## MnCuF₆ (R3̄, no. 148)
GGA-PBEsol results
remark: not the ground state
transverse speed of sound in a polycrystal: 2.263 km/s
elastic Debye temperature: 329.5 K

## CaMgAgY (F4̄3m, no. 216), uniaxially strained by +3.6% along [110]
optB88-vdW results
lowest optical phonon at the zone centre (negative if imaginary): 73.06 cm⁻¹

## Zn₃PI₃ (Pm, no. 6)
GGA-PBEsol results
static permittivity: 9.3

## Ba₂CaB₂SeS₅ (Cm, no. 8)
GGA-PBEsol results
longitudinal speed of sound in a polycrystal: 4.221 km/s
transverse speed of sound in a polycrystal: 2.158 km/s
elastic Debye temperature: 250.6 K